crystal & space group & system & method & result \\
\hline
Sr$_2$GeTe$_4$ & Ama2 & - & HSE06 & lattice constant a 11.21 Å; lattice constant b 11.40 Å; lattice constant c 7.959 Å \\
Hf$_2$Ti$_2$Al$_3$ & Cmmm & - & r2SCAN & lattice constant a 5.240 Å; lattice constant b 9.078 Å; lattice constant c 5.161 Å; density 7.219 g/cm³; mean distance to the nearest neighbour 2.667 Å; mean distance from Hf to its 15 nearest neighbours 3.104 Å \\
Hf$_5$C$_4$N & C2/m & - & r2SCAN & lattice constant a 10.83 Å; lattice constant b 3.268 Å; lattice constant c 8.000 Å; density 12.86 g/cm³; mean distance to the nearest neighbour 2.297 Å; β of the conventional cell 119.5 ° \\
MoAs$_2$ & C2/m & substitutional aluminum impurity at the molybdenum site ($\mathrm{Al_{Mo}}$), on 1 of 12 sublattice sites & r2SCAN & lattice constant a 9.124 Å; lattice constant b 3.360 Å; lattice constant c 7.702 Å; mean distance from the doped site to its 11 nearest neighbours 2.853 Å; change in volume per atom 0.864 % \\